First-principles data

| Compound | Symmetry | Case | Method | Remark | Result |
|---|---|---|---|---|---|
| a-InZnO (In:Zn = 1:1) | - | In atom (bonded to 5 O; to 6 O without the defect; 2.34 Å from the defect) at an O vacancy (charge +2; the missing O was bonded to 2 In and 2 Zn; nearest metals Zn at 2.1 Å, In at 2.3 Å, Zn at 2.5 Å, In at 3.0 Å and In at 3.6 Å) | LAK on r2SCAN geometries | such values missed their lab check, which had only other elements; a learned potential made the glass; includes a lasting rearrangement of the glass | quadrupole coupling constant C_Q of ¹¹⁵In 294 MHz |
| 4H-CSi | - | Co_{i} center, 4H polytype, charge +1, 2 unpaired electrons, no free-carrier scattering, 1e20 defects/cm³, averaged over directions | PBEsol (partly with r2SCAN force constants) + T-matrix and Boltzmann transport | the same calculation in r2SCAN missed its lab check on dopants that give free carriers; the defect's scattering is probably a little low; leaves out scattering by the defect's spin or reorientation | phononic thermal conductivity kph at 200 K 296 W m⁻¹ K⁻¹; phononic thermal conductivity kph at 400 K 132 W m⁻¹ K⁻¹; phononic thermal conductivity kph at 600 K 89.9 W m⁻¹ K⁻¹ |
| Al(C2H5)3 adsorbed on (110)-oriented, Al/Rh-terminated RhAl after prior adsorption of 5.9 Cl atoms per nm² | - | 1.01 nm² cell | optB88-vdW//rev-vdW-DF2 | the same calculation in rev-vdW-DF2 missed its lab check on clean surfaces; the layer rearranges into a higher form than its reference, and a lower one may exist; it may split as it lands; it binds differently on the clean surface | adsorption energy penalty vs. the clean surface (positive = weaker binding) 0.52 eV |
| H2O2-mediated Ge–O bond scission in the SiGe model cluster GeH(SiH3)2-OH in water without cleavage of the etchant's O–O bond | - | 3 further explicit waters, etchant at 1 mol/L, direct path with no adduct | ωB97M-V/C-PCM//B3LYP-D4 | this method missed its lab check; the change with temperature is unreliable | lg(k/s⁻¹) per bond from Eyring theory at 80 °C and c(etchant) = 1 mol/L -2.6 |
| gaseous HfI2 | - | name: hafnium diiodide | G0W0@ωB97X-D3(BJ)//ωB97X-D3(BJ) | not checked against measurements; spin-contaminated | negative of the energy of occupied level 1 relative to vacuum, counted from the highest, degenerate levels grouped 7.6 eV; negative of the energy of occupied level 2 relative to vacuum, counted from the highest, degenerate levels grouped 10.2 eV; negative of the energy of occupied level 3 relative to vacuum, counted from the highest, degenerate levels grouped 10.5 eV; negative of the energy of occupied level 4 relative to vacuum, counted from the highest, degenerate levels grouped 10.5 eV; negative of the energy of occupied level 5 relative to vacuum, counted from the highest, degenerate levels grouped 12.2 eV; negative of the energy of occupied level 6 relative to vacuum, counted from the highest, degenerate levels grouped 20.9 eV |
| reaction IrCp(CO)2* → IrCp(CO)* + CO* on Ir(111) precovered with 1.9 (Cp) per nm² | - | 1.61 nm² cell | r2SCAN+rVV10//rev-vdW-DF2 | the same calculation in rev-vdW-DF2 missed its lab check on clean surfaces' barriers; the layer has a lower arrangement that the search missed | TS energy vs. gas-phase reactant -3.50 eV; transition-state destabilization relative to the clean surface, both energies referenced to the gas (positive = less stable) 0.28 eV |
| gaseous B(OMe)3 | - | name: trimethoxyborane | binary-encounter-Bethe (BEB) theory on G0W0 levels//ωB97X-D3(BJ) | not checked against measurements | Maxwell-averaged electron ionisation rate coefficient ⟨σv⟩ at Te = 2 eV 1.9e-16 m³/s; Maxwell-averaged electron ionisation rate coefficient ⟨σv⟩ at Te = 3 eV 2e-15 m³/s; Maxwell-averaged electron ionisation rate coefficient ⟨σv⟩ at Te = 5 eV 1.6e-14 m³/s; Maxwell-averaged electron ionisation rate coefficient ⟨σv⟩ at Te = 10 eV 9.3e-14 m³/s |
| hexagonal La2O3 | - | C_{O} center, charge 0, spin 1, on the O site with 6 La at a mean 2.73 Å, about C2h symmetry, nucleus: La with 6 O at 2.34 to 2.76 Å and 1 C at 2.79 Å, 2.79 Å from the atom with the most spin, mean of 4 alike | DD-PBE0 on HSE06 geometries | - | local spin population from Voronoi analysis 0.044 electrons |
| LaF3(0001) | - | reaction La(OH)2* + F* + H2O(g) → La(OH)3* + HF(g) at a top La atom (originally bonded to 9 F), 1.33 nm² cell | ωB97M-V//r2SCAN+rVV10 | not checked against measurements | reaction energy of the ligand's uptake 0.71 eV |
| loss of CH3 from adsorbed AlH(CH3)2, giving AlH(CH3)* and CH3*, on Al-terminated RuAl(100) already carrying 6.5 CH3 per nm² | - | 1.07 nm² cell | rev-vdW-DF2 | this method puts whole depositions too far uphill; the layer rearranges into a higher form than its reference, and a lower one may exist | reaction energy E_rxn, non-interacting separate adsorbates 0.55 eV |
| cation-codoped polar orthorhombic ZrO2 containing Y (6.25% of cation sites) and W (3.12% of cation sites) | - | stress-free, one quasi-random Zr29Y2WO64 cell | r²SCAN | not checked against measurements | mean high-frequency relative permittivity 5.03 |
| monoclinic HfO2 | No. 14 | Sc_{Hf}-Cu_{i}, net spin 0 μB at charge 0 and 1 μB at charge -1, in a metastable form at charge 0 | DD-r2SCAN | one charge is never the lowest (negative U) | (0/-) level relative to the valence band maximum 5.68 eV; (0/-) level's depth below the conduction band minimum 0.90 eV |